First-principles data

## FeCa₃N₃ [#63]
PET-OMat-S (machine-learned potential) results
bulk modulus B_0: 83 GPa

## Sn₃Ti₂S₄Se₆ [#8]
rVV10 results
formation energy from the elements: -0.68 eV/atom

## InGa3TeSe3 [P3m1], I substituting for Se (site 2 of 3), 1 in 12
r2SCAN+D3(BJ) results
a-axis length: 3.943 Å
lattice parameter c: 16.58 Å
mean distance between the dopant and its 3 nearest neighbours: 2.815 Å
volume change per atom: 1.763 %

## Ga5AlP6 [Pmm2], N substituting for P (site 1 of 4), 1 in 12
HSE results
substitution energy E_sub: 0.56 eV

## MnFeAl2 [Cmcm]
HSE results
electronic density of states near the Fermi level (within about 0.2 eV): 0.356 states/eV per atom
spin polarization near the Fermi level: -42.09 %
maximum atom-resolved spin moment: 3.537 Bohr magnetons

## MgCrFe2B4 [Pmmm]
HSE results
M_tot per cell: 14.57 Bohr magnetons
maximum atom-resolved spin moment: 2.135 Bohr magnetons

## Ga₄YLa₃ [#123], point defect V_Y×, 32-atom cell
r2SCAN+SOC results
electronic density of states near the Fermi level (within about 0.4 eV): 0.642 states/eV per atom

## Rh₂₀Cr₃V [#42]
SevenNet-0 (machine-learned potential) results
volume: 14.0 Å³/atom

## Ga₃PdPt₂Mg₃ [#157], point defect Ga_Pt×, 27-atom cell
HSE12s results
electronic density of states near the Fermi level (within about 0.4 eV): 0.296 states/eV per atom

## Zn₂Mg₂S₃Se [#123]
GGA-PBEsol results
ρ_calc: 4.254 g cm⁻³
⟨d_NN⟩: 2.571 Å
a-axis length: 5.188 Å
lattice parameter c: 5.142 Å
average distance from Zn to its 6 nearest neighbors: 2.586 Å

## Mg3RhPt2 [P-3m1]
GGA-PBEsol results
formation energy from the elements: -0.70 eV/atom

## MnMgSe₂ [#115]
CAM-B3LYP results
computed E_gap: 5.28 eV

## GaIrCaBa(11-20) [#160], 8.6 Å film
GGA-PBEsol results
electronic density of states near the Fermi level (within about 0.2 eV): 0.639 states/eV per atom

## Zn₂Rh₃Mo [#123]
GGA-PBEsol results
bulk modulus B_0: 226 GPa

## Ga₂In₃Tl₃C₆ [#6]
PET-MAD-S 1.6 (machine-learned potential) results
formation energy from the elements: 1.08 eV/atom

## Cu₄Ag₂Ni(11-20) [#160], 6.6 Å film
HSE results
magnetization M: 0.13 μ_B/atom

## SnSrO₂ [#59]
PBEsol+D3(BJ) results
remark: doubtful: it includes the strain energy of another functional's geometry
formation energy from the elements: -2.09 eV/atom

## MgLaAg2 [P63/mmc], (10-10) surface, 8.3 Å film
GGA-PBEsol results
work function Φ: 3.24 eV

## PbYb(101) [#123], 13.8 Å film
GGA-PBEsol results
electronic density of states near the Fermi level (within about 0.2 eV): 1.637 states/eV per atom

## V₂NiS₄(001) [#12], 15.6 Å film
AM05 results
work function Φ: 5.09 eV

## ZnPd₂Fe [#123]
r²SCAN results
electronic density of states near the Fermi level (within about 0.2 eV): 0.447 states/eV per atom
Fermi-surface average of v_F: 5.503 10⁵ m/s
spin polarization near the Fermi level: -52.79 %
maximum atom-resolved spin moment: 3.262 Bohr magnetons

## Al₃Pt₂Ni₂Si₅ [#42]
r²SCAN results
remark: doubtful
electronic density of states near the Fermi level (within about 0.4 eV): 0.237 states/eV per atom

## TlCdF2Br [P4mm]
rev-vdW-DF2 results
formation energy from the elements: -1.73 eV/atom

## Y₈NSe₃S₃ [#166], point defect V_Se×, 30-atom cell
GGA-PBEsol results
electronic density of states near the Fermi level (within about 0.4 eV): 0.429 states/eV per atom

## TaSeTe [#156], nanosheet, 2 layers
r2SCAN+SOC results
remark: doubtful
work function Φ: 4.80 eV

## Pb₆S₂SeTe₃ [#5], point defect Teᵢ×, 36-atom cell, from the pure elements
DFT-LDA results
remark: doubtful: it includes the strain energy of another functional's geometry
ΔE_f: 1.00 eV

## HfSn3S5Se3 [Pm], neutral S vacancy (site 2 of 5), 36-atom cell
HSE06+D3(BJ) results
computed E_LUMO − E_HOMO: 0.000 eV

## TlNi3O6 [C2/m], (010) surface, 4.2 Å film
HSE results
electronic density of states near the Fermi level (within about 0.2 eV): 0.380 states/eV per atom

## FeTiSi(010) [#62], 5.8 Å film
GGA-PBEsol results
work function Φ: 4.65 eV

## WMoBa₆O₁₂ [#148]
PET-MAD-S 1.6+D3(BJ) (machine-learned potential) results
θ_D from elastic constants: 259.1 K

## Co2InAg3Cu4 [Amm2]
r²SCAN results
magnetization M: 0.35 μ_B/atom

## Al₂InP₃ [#12]
GGA-PBEsol results
volume: 22.4 Å³/atom